Simulation summary

Compound, Space group, System, Theory, Surface formation energy [J/m^2]
WSi, P4/nmm, (101) surface, r2SCAN, 2.71